compound, space group, system, theory, remark, result
"ZnMe2 adsorbed on Si(111), with one H on each top Si atom", -, 0.87 intact molecules per nm², rev-vdW-DF2//r2SCAN+rVV10, not checked against measurements, E_ads (negative for stable adsorption) -0.24 eV
"Si-O scission by HF with HCl (aqueous, SiO2 modeled as the cluster SiF3-OSiH3)", -, "3 additional explicit water molecules, 1 M preassociated etchant, alternative associative pathway, not the lowest path found", r2SCAN-D4/SMD//B3LYP-D4, this method missed its lab check, Gibbs energy of activation at 25 °C taken as the largest increase from the reactants or any preceding minimum 47.9 kJ/mol
periodic stack of TiO2 and SnO2 (100) layers sharing one rutile lattice, -, "1 and 1 cation planes in turn, stress-free, space group Cmm2", DFT (PBEsol), not checked against measurements, "lowest zone-centre optical mode frequency (24-atom cell, LO–TO splitting neglected) 52 1/cm; maximum zone-center optical frequency ω_max for the 24-atom cell excluding LO-TO splitting 769 1/cm"
rock salt yttrium monosulfide, No. 225, r2SCAN-relaxed structure, LAK + Boltzmann transport with a constant relaxation time, the same calculation in r2SCAN missed its lab check on Hall coefficients for a constant mean free path, ordinary Hall coefficient R_0 in the weak-field limit at 295 K (negative for electron-like carriers) -2.24 ×10⁻¹⁰ m³/C
zinc-blende GaP, F-43m, "Ti on Ga's site, in its lowest form at each charge", DD-r2SCAN, not checked against measurements, "lowest principal elastic dipole moment at charge 0 (positive sign: defect expands the lattice) 2.9 eV; middle principal value of the elastic dipole tensor P_ij at q = 0 (positive = expands the crystal) 2.9 eV; P_1 in the 0 charge state (elastic dipole principal values ordered P_1 ≥ P_2 ≥ P_3, positive for dilatation of the crystal) 4.8 eV"
dissociation step *CH3C(C)CCH → *CH3CC + *CHC on the (0001) facet of Ru, -, -, harmonic transition-state theory on rev-vdW-DF2, this method missed its lab check on barriers, "lg(k_fwd/s⁻¹) at 200 °C 0.7; lg(k_fwd/s⁻¹) at 300 °C 2.9; lg(k_fwd/s⁻¹) at 400 °C 4.5; log10 of the site-normalized backward rate constant in s⁻¹ at unit coverages, 300 °C 2.2"
gaseous Mo(EtCp)(CO), -, name: carbonyl(ethylcyclopentadienyl)molybdenum, B2GP-PLYP-D3(BJ)//ωB97X-D3(BJ), not checked against measurements; spin-contaminated, vertical electron affinity 0.63 eV
α-cristobalite SiO2(101) terminated by 4.9 non-geminal single silanol groups per nm², -, "reaction O-SiMe3* + NH3 → O-H* + SiMe3(NH2) (inhibitor's displacement; following O-H* + SiMe3(NMe2) → O-SiMe3* + HNMe2; the grafted Si is bonded to one O of the surface), lateral cell area of 1.63 nm²", transition-state theory on HSE06-D3(BJ)//r2SCAN+rVV10, not checked against measurements; a higher saddle may lie on the way, "base-10 logarithm of the rate constant (s⁻¹) at 300 °C, with the adsorbed state as the initial state -4.5; base-10 logarithm of the rate constant (s⁻¹) at 400 °C, with the adsorbed state as the initial state -2.1"
ordered Hf0.5Zr0.5O2, No. 65, W_Hf, DD-RSH-CAM, this charge state isn't settled, distance between W and its nearest neighbor O in the +2 charge state 1.90 Å; displacement of W from the lattice site in charge state +2 0.01 Å; distance between W and its nearest neighbor O in the +1 charge state 1.93 Å; displacement of W from the lattice site in charge state +1 0.00 Å; distance between W and its nearest neighbor O in the 0 charge state 2.02 Å; displacement of W from the lattice site in charge state 0 0.00 Å
bare (110) face of tungsten, -, "reaction Mo(NMe2)4 → Mo(NMe2)3* + NMe2* (Mo(NMe2)4 = tetrakis(dimethylamido)molybdenum) at a full inhibitor layer of butanethiol (bound by BuSH → C4H9* + S* + ½ H2; 2.7 per nm²), slab cell with a surface area of 1.48 nm²", rev-vdW-DF2//r2SCAN+rVV10, "not checked against measurements; the inhibitors move aside, over an unknown barrier", reaction energy from the separated reactants to the adsorbed products -0.40 eV
MoSi2 (molybdenum disilicide), No. 139, "freestanding 0.39 nm thick membrane with (001) surface orientation, made, 3-atomic-layer slab, both surfaces Si-terminated, unrelaxed spacing of 1.29 Å to the subsurface Mo layer, T = 300 K, transport along [010]", RPBE on rescaled r2SCAN geometries, not checked against measurements; the relaxation wasn't fully converged; functionals differ widely on its moments, Sharvin conductance per unit width with E_F shifted by -0.2 eV 7.40 G₀/nm; Sharvin conductance per unit width with E_F shifted by -0.1 eV 7.90 G₀/nm; Sharvin conductance per unit width with E_F shifted by +0.1 eV 7.95 G₀/nm; Sharvin conductance per unit width with E_F shifted by +0.2 eV 6.60 G₀/nm
an extra Al atom in amorphous Si2N2O, -, "charge 0, mean over cells", HSE06 on r2SCAN geometries, not checked against measurements; a learned potential made the glass; a saddle is unconfirmed; a lower path may be missing; charge or spin leaves the guest in some cells; the guest binds to a flaw of the glass in some cells, "effective migration barrier over 10 Å, measured from the lowest site 4.43 eV"
"surface reaction SiCl3I_ads → SiCl3_ads + I_ads on NiSi(111), Ni/Si termination", -, -, harmonic transition-state theory on optB88-vdW//rev-vdW-DF2, the same calculation in rev-vdW-DF2 missed its lab check on barriers, "lg(k_fwd/s⁻¹) at 200 °C 7.8; lg(k_fwd/s⁻¹) at 300 °C 8.6; lg(k_fwd/s⁻¹) at 400 °C 9.2; log10 of the site-normalized backward rate constant in s⁻¹ at unit coverages, 300 °C -5.8; log10 of the reaction probability per incident gas molecule at 300 °C -2.6"
B-substituted wurtzite Al0.67Sc0.33N (12.5% cation-site substitution), -, "cell and ions relaxed to zero stress, single Al26Sc16B6N48 SQS cell", DFT (LDA), the same calculation in HSE06 missed its lab check, theoretical VBM–CBM gap (counting any defect levels) 2.14 eV
bare TiN(100), -, "bis(cyclopentadienyl)dihydridomolybdenum adsorbed on a full inhibitor layer of bis(dimethylamino)dimethylsilane (bound by SiMe2(NMe2)2 → SiC4H12N* + C2H6N*; 1.1 per nm²), less one molecule per cell,, 1.78 nm² cell, gas at 10 Pa", transition-state theory on optB88-vdW//r2SCAN+rVV10, not checked against measurements; with estimated vibrations, "log10 of the equilibrium site occupancy (fraction of sites) by the intact molecule at 250 °C, neglecting reactions 0.0"
gas-phase reaction ZrEt4 + HF → ZrEt3F + C2H6, -, -, ωB97M-V//PBE0-D3(BJ), not checked against measurements, "enthalpy change of the reaction at 298 K -250.5 kJ/mol; reaction Gibbs energy, Δ_rG, at T = 298 K and p = 1 bar -248 kJ/mol; reaction Gibbs energy, Δ_rG, at T = 500 K and p = 1 bar -249 kJ/mol; reaction Gibbs energy, Δ_rG, at T = 700 K and p = 1 bar -249 kJ/mol"